Calculated properties

With r²SCAN, we obtain for an O atom (bonded to 1 In, 1 Ga and 1 Zn; 3.01 Å from the defect) at an O vacancy holding one H (charge +1; as H on metal; the missing O was bonded to 2 In and 1 Ga; nearest metals Ga at 1.9 Å, In at 2.1 Å, In at 2.5 Å, Ga at 3.3 Å and In at 3.7 Å) in amorphous InGaZnO4 of low density (4.75 g/cm³) (remark: not checked against measurements; a learned potential made the glass; without the cell's charged background, about 0.2 eV higher per unit of positive charge; with the core hole its sign may differ) an O 1s XPS binding energy shift (initial-state approximation) referenced to the mean of all O sites in the defect-free film of 0.69 eV and a defect-induced initial-state shift in the O 1s binding energy of the same atom of 0.33 eV.
Calculations on the reaction Hf(OiPr)4 → Hf(OiPr)3* + OiPr* (Hf(OiPr)4 = tetraisopropoxohafnium) on amorphous Al2O3 with 7.2 OH/nm² (2.22 nm² cell) with ωB97M-V//r2SCAN+rVV10 (remark: r2SCAN+rVV10 missed its lab check on barriers; a higher saddle may lie on the way; an unconfirmed saddle; includes a surface proton's move; one patch of a glass that a learned potential made; other bonds change too; the saddle may be that of another motion; the slab has a lower form) yield a ΔE‡ (from the adsorbed state) of 0.05 eV.